HSE06 hybrid DFT gives Ti2Ag2ZnF14 in C2/m (on the lattice of Zr2Ag2ZnF14) a mean distance to the nearest neighbour of 1.960 Å and a mean distance from the Ti site to its 7 nearest neighbours of 1.963 Å.

GGA-PBEsol gives Pd9NiAg2 in P4/mmm (-3% biaxial strain in the (001) plane, other dimensions held) a mean distance to the nearest neighbour of 2.644 Å, a shortest distance from Ni to its first shell of neighbours of 2.625 Å and a longest distance from Ni to its first shell of neighbours of 2.664 Å.

r2SCAN meta-GGA gives NaInSe2 in I-42d (on the lattice of NaInS2) a mean distance to the nearest neighbour of 2.574 Å and a mean distance from the Se site to its 4 nearest neighbours of 2.615 Å.

HSE06 hybrid DFT predicts that LiYTi2O6 in R3 (+1% uniaxial strain along [11-20], other dimensions held) has a mean distance to the nearest neighbour of 1.925 Å, a shortest distance from Y to its first shell of neighbours of 2.225 Å and a longest distance from Y to its first shell of neighbours of 2.370 Å.

r2SCAN meta-GGA predicts that Sn2NbPbO6 in P4mm (on the lattice of Sn2TiPbO6) has a mean distance to the nearest neighbour of 2.053 Å and a mean distance from the Nb site to its 5 nearest neighbours of 1.957 Å.

r2SCAN meta-GGA gives Ir3Pd in Pmmn (on the lattice of Co3Pd) a mean distance to the nearest neighbour of 2.533 Å and a mean distance from the Ir site to its 12 nearest neighbours of 2.562 Å.

r2SCAN meta-GGA predicts that ScSi2 in Cmcm (+4.5% shear strain between [010] and [100]) has a mean distance to the nearest neighbour of 2.557 Å, a shortest distance from Sc to its first shell of neighbours of 2.714 Å and a longest distance from Sc to its first shell of neighbours of 2.987 Å.

GGA-PBEsol predicts that Hg3SeTe2 in I-4m2 (+1.2% shear strain between [100] and [001]) has a mean distance to the nearest neighbour of 2.750 Å, a shortest distance from Te to its first shell of neighbours of 2.806 Å and a longest distance from Te to its first shell of neighbours of 2.815 Å.

GGA-PBEsol predicts that NbTiMoCo in P4mm (on the lattice of HfTiMoCo) has a mean distance to the nearest neighbour of 2.689 Å and a mean distance from the Nb site to its 14 nearest neighbours of 2.883 Å.

r2SCAN meta-GGA predicts that nickeline (nickel monoarsenide) in P63/mmc (+3% biaxial strain in the (10-10) plane, other dimensions held) has a mean distance to the nearest neighbour of 2.465 Å, a shortest distance from As to its first shell of neighbours of 2.465 Å and a longest distance from As to its first shell of neighbours of 2.478 Å.

r2SCAN meta-GGA predicts that RhSbS in Pmn21 (+1.5% uniaxial strain along [100], other dimensions held) has a mean distance to the nearest neighbour of 2.466 Å, a shortest distance from Sb to its first shell of neighbours of 2.528 Å and a longest distance from Sb to its first shell of neighbours of 2.579 Å.

GGA-PBEsol predicts that NaAuS2 in C2/m (on the lattice of NaAuSe2) has a mean distance to the nearest neighbour of 2.570 Å and a mean distance from the S site to its 2 nearest neighbours of 2.409 Å.

r2SCAN meta-GGA gives LaHfBiO6 in P312 (remark: doubtful: two programs disagree under PBEsol) a mean distance to the nearest neighbour of 2.130 Å.

r2SCAN meta-GGA gives Pd6InGe in I4/mmm (on the lattice of Au6InGe) a mean distance to the nearest neighbour of 2.731 Å and a mean distance from the Pd site to its 10 nearest neighbours of 2.905 Å.

r2SCAN meta-GGA predicts that TaF3Cl in Pm-3m (on the lattice of VF3Cl) has a mean distance to the nearest neighbour of 2.138 Å and a mean distance from the Ta site to its 6 nearest neighbours of 1.975 Å.

r2SCAN meta-GGA gives CaSn2Bi2 in R-3m (-3% biaxial strain in the (10-10) plane, other dimensions held) a mean distance to the nearest neighbour of 3.036 Å, a shortest distance from Bi to its first shell of neighbours of 2.996 Å and a longest distance from Bi to its first shell of neighbours of 3.249 Å.

GGA-PBEsol predicts that Mg2Sn2HgTe5 in P1 (on the lattice of Cd2Sn2HgTe5) has a mean distance to the nearest neighbour of 2.983 Å and a mean distance from the Mg site to its 6 nearest neighbours of 3.005 Å.

r2SCAN meta-GGA gives Sn2Cd3Se2Te3 in R-3m (on the lattice of Sn2Ge3Se2Te3) a mean distance to the nearest neighbour of 2.969 Å and a mean distance from the Cd site to its 6 nearest neighbours of 2.929 Å.

GGA-PBEsol predicts that NaCaLaBr6 in P3 (on the lattice of NaPbLaBr6) has a mean distance to the nearest neighbour of 3.056 Å and a mean distance from the Ca site to its 9 nearest neighbours of 3.131 Å.

r2SCAN meta-GGA predicts that SrCu in R-3m (+1.5% biaxial strain in the (0001) plane, other dimensions held) has a mean distance to the nearest neighbour of 2.860 Å, a shortest distance from Sr to its first shell of neighbours of 3.205 Å and a longest distance from Sr to its first shell of neighbours of 3.212 Å.

GGA-PBEsol predicts that Sc4FeZn in P4/mmm (on the lattice of Ti4FeZn) has a mean distance to the nearest neighbour of 2.565 Å and a mean distance from the Sc site to its first shell of neighbours of 2.817 Å.

r2SCAN meta-GGA predicts that W in Pm-3n (-1.5% uniaxial strain along [110], other dimensions held) has a mean distance to the nearest neighbour of 2.585 Å, a shortest distance from W to its first shell of neighbours of 2.511 Å and a longest distance from W to its first shell of neighbours of 3.100 Å.

r2SCAN meta-GGA predicts that La8Cu2Ag in C2/m (on the lattice of La8Au2Ag) has a mean distance to the nearest neighbour of 2.991 Å and a mean distance from the Cu site to its 7 nearest neighbours of 3.137 Å.

GGA-PBEsol gives Pd2AlPb3 in Fmm2 (on the lattice of Pd2InPb3) a mean distance to the nearest neighbour of 2.871 Å and a mean distance from the Al site to its 15 nearest neighbours of 3.354 Å.